Calculations on the reaction O-H* + InCp → O-In* + CpH (InCp = (cyclopentadienyl)indium) at a full inhibitor layer of aniline (bound by aniline + OH* → C6H6N* + H2O; 4.5 per nm²) on a-Al2O3 with an OH site density of 7.2 sites/nm² (surface cell area 1.11 nm², p = 10 Pa) with transition-state theory on r²SCAN+rVV10 (remark: not checked against measurements; one patch of a glass that a learned potential made; the slab has a lower form; with estimated vibrations) yield a log10 of the net rate per site in s⁻¹, ignoring competing reactions (150 °C) of -18.6, a log10 of the net rate per site in s⁻¹, ignoring competing reactions (250 °C) of -15.0 and a log10 of the net rate per site in s⁻¹, ignoring competing reactions (350 °C) of -12.5.
Calculations on the reaction [C6H6N]* + Ta(NtBu)(NMe2)3 → NMe2* + [C6H6N]Ta(NtBu)(NMe2)2 (Ta(NtBu)(NMe2)3 = (tert-butylimido)tris(dimethylamido)tantalum) at a full inhibitor layer of aniline (bound by aniline → C6H6N* + ½ H2; 5.4 per nm²) on clean Cu(111) surface (surface cell area 1.48 nm², p = 10 Pa) with transition-state theory on rev-vdW-DF2//r²SCAN+rVV10 (remark: not checked against measurements; a surface atom is drawn up, over an unknown barrier; with estimated vibrations) yield a Arrhenius activation energy of desorption of the gaseous product (250 °C) of 1.24 eV and a log10 of the rate constant of desorption of the gaseous product in s⁻¹ (250 °C) of 8.1.
Calculations on the reaction Hf(NMe2)4 → HfC8H24N4(H)* (in which the surface's O-H bond parts, with what it took from the surface in brackets; Hf(NMe2)4 = tetrakis(dimethylamido)hafnium) at a full inhibitor layer of imidazole (bound by imidazole + OH* → C3H3N2* + H2O; 3.3 per nm²), less one molecule per cell, on amorphous HfO2 with 6.7 OH per nm² (1.19 nm² cell) with optB88-vdW//r²SCAN+rVV10 (remark: not checked against measurements; from a constrained structure, not a true saddle; one patch of a glass that a learned potential made) yield a transition-state energy (relative to the separated reactants) of -1.78 eV.
With transition-state theory on rev-vdW-DF2//r²SCAN+rVV10, we obtain for HfCl4 adsorbed on a full inhibitor layer of 1-octanethiol (bound by OctSH → C8H17S* + ½ H2; 6.1 per nm²), less one molecule per cell, on clean W(110) surface (surface cell area 1.48 nm², p = 10 Pa) (remark: not checked against measurements; with estimated vibrations) a log10 of the equilibrium fractional coverage by the intact molecule, ignoring reactions (250 °C) of -11.3.
Calculations on the reaction MoCl5 → MoCl4* + Cl* at a full inhibitor layer of 3-hexyne (bound by hexyne → C6H9* + ½ H2; 3.2 per nm²) on distorted cubic TaN(100), bare (simulation cell cross-section 1.54 nm²) with optB88-vdW//r²SCAN+rVV10 (remark: not checked against measurements; its electronic state is in doubt; the ideal slab's distortion is peculiar to this cell; the inhibitors move aside, over an unknown barrier) yield a reaction energy (from the separated reactants to the adsorbed products) of 0.05 eV.
Calculations on the reaction Ru(dmbd)(CO)3 → Ru(dmbd)(CO)2* + CO (Ru(dmbd)(CO)3 = tricarbonyl(2,3-dimethylbutadiene)ruthenium) on hydroxylated hexagonal La2O3(0001), with 10.0 OH per nm² (1.20 nm² cell, gas at 10 Pa) with transition-state theory on ωB97M-V//r²SCAN+rVV10 (remark: not checked against measurements; the slab has a lower form; the surface has many forms, and lower ones may exist) yield a Arrhenius activation energy of desorption of the gaseous product (250 °C) of 0.17 eV and a log10 of the rate constant of desorption of the gaseous product in s⁻¹ (250 °C) of 12.2.
Calculations on the reaction O-H* + Ru(EtCp)2 → O-Ru(EtCp)* + EtCpH (Ru(EtCp)2 = bis(ethylcyclopentadienyl)ruthenium) at a full inhibitor layer of trimethoxy(propyl)silane (bound by Si(nPr)(OMe)3 + H* → SiC5H13O2* + CH4O; 2.8 per nm²), less one molecule per cell, on a-SiO2 with an OH site density of 4.1 sites/nm² (surface cell area 1.45 nm², p = 10 Pa) with transition-state theory on ωB97M-V//r²SCAN+rVV10 (remark: not checked against measurements; one patch of a glass that a learned potential made; the slab has a lower form; with estimated vibrations) yield a log10 of the rate constant of desorption of the gaseous product in s⁻¹ (250 °C) of 9.7.
Calculations on the reaction [C6H6N]* + Ru(EtCp)(NC4H4) → EtCp* + [C6H6N]Ru(NC4H4) (Ru(EtCp)(NC4H4) = (ethylcyclopentadienyl)(pyrrolyl)ruthenium) at a full inhibitor layer of aniline (bound by aniline → C6H6N* + ½ H2; 4.5 per nm²) on bare TiN(100) (1.78 nm² cell) with r²SCAN+rVV10 (remark: not checked against measurements; from a constrained structure, not a true saddle) yield a transition-state energy (relative to the separated reactants) of 5.91 eV.
Calculations on a full inhibitor layer of (dimethylamino)trimethylsilane (bound by SiMe3(NMe2) → SiC5H14N* + ½ H2) on clean Ru(10-10) surface (2.2 molecules per nm² in a 0.92 nm² surface cell) with rev-vdW-DF2//r²SCAN+rVV10 (remark: r2SCAN+rVV10 missed its lab check on layers' densities and losses; its electronic state is in doubt) yield a mean reaction energy per molecule of -1.00 eV.
Calculations on the reaction [C4H9O3P]H* + MoF6 → [C4H9O3P]MoF5* + HF at a full inhibitor layer of butylphosphonic acid (bound by BuPO3H2 → PC4H10O3* + ½ H2; 5.9 per nm²) on clean Mo(110) surface (simulation cell cross-section 1.54 nm²) with optB88-vdW//r²SCAN+rVV10 (remark: not checked against measurements; from a constrained structure, not a true saddle; its electronic state is in doubt) yield a transition-state energy (relative to the separated reactants) of 3.32 eV.
Calculations on the reaction MoCl5 → MoCl5* (in which the surface's Si-Si bond parts) on hydrogen-terminated silicon (110) surface with one H atom on each topmost Si (surface cell area 1.25 nm², p = 10 Pa) with transition-state theory on r²SCAN+rVV10 (remark: this method missed its lab check on sticking probabilities; with estimated vibrations) yield a log10 of the prefactor of the reaction from the adsorbed state in s⁻¹ (250 °C) of 12.2 and a log10 of the rate constant of the reaction from the adsorbed state in s⁻¹ (250 °C) of 6.6.
With RPBE//r²SCAN+rVV10, we obtain for the reaction Si(nPr)(OMe)3 → C6H15O3Si* + H* (by C-H scission; Si(nPr)(OMe)3 = trimethoxy(propyl)silane) on bare Co(0001) (1.47 nm² cell) (remark: not checked against measurements) a reaction energy (from the separated reactants to the adsorbed products, with the surface annealed) of 1.17 eV.